DFT results

With r2SCAN+rVV10, we obtain for a surface Si atom (bonded to H and 2 Si, and to Cl of the adsorbate; level with the adsorbate-free surface's top heavy atom) beside reacted InCl3 (inserted into a surface Si-Si bond) on 2×1-reconstructed Si(100) slab with both atoms of every dimer singly H-terminated (coverage 0.85 × 10¹⁴ cm⁻²) (remark: other products may be lower) a r(Si-H) of 1.49 angstrom, a Si-Si bond distance of 2.34 angstrom and a d(Si–Cl_ads) of 2.12 angstrom.
With r2SCAN+rVV10, we obtain for a surface Si atom (bonded to H, Si and Ge, and to Si of the adsorbate; 0.1 Å above the adsorbate-free surface's top heavy atom) beside reacted SiF2 (inserted into a surface Ge-Si bond) on Si0.5Ge0.5(100)-(2×1):H with one H per dimer atom (coverage 0.82 × 10¹⁴ cm⁻²) (remark: one random arrangement of the alloy; other products may be lower) a r(Si-H) of 1.50 angstrom, a Si-Si bond distance of 2.35 angstrom, a r(Si-Ge) of 2.40 angstrom and a surface–adsorbate Si–Si bond distance of 2.34 angstrom.
Calculations on a surface Si atom (bonded to H, 4 Ni and Si; 0.1 Å above the adsorbate-free surface's top heavy atom) beside reacted trisilylamine (split into H7NSi3 (on Ni and Si), H (on Si) and H (on Ni)) on bare Pnma-NiSi(010) (shortest cell edge along b) (coverage 0.89 × 10¹⁴ cm⁻²) with r2SCAN+rVV10 (remark: the thin slab distorts; the surface is metastable, as it has a lower form; other products may be lower) yield a r(Si-H) of 1.50 angstrom, a distance from Si to its nearest bonded Ni neighbour of 2.28 angstrom, a longest Si–Ni bond length of 2.37 angstrom and a Si-Si bond distance of 2.58 angstrom.
With r2SCAN+rVV10, we obtain for a Si atom (in C2H8NSi; bonded to 2 H and N, and to O of the surface) of the adsorbed product of the step O-SiH2(NEt2)* → O-SiH2(NHEt)* + CH2=CH2 (earlier: SiH2(NEt2)2 binds at O-H and loses NEt2 as HNEt2) on (101) surface of α-cristobalite SiO2 with a single-silanol density of 4.9 nm⁻² (coverage 0.61 × 10¹⁴ cm⁻²) (remark: the product may have lower forms) a r(Si-H) of 1.48 angstrom, a r(Si-N) of 1.74 angstrom, a distance from adsorbate Si to the bonded surface O atom of 1.62 angstrom and a z − z(top heavy atom of the adsorbate-free surface) of 1.5 angstrom.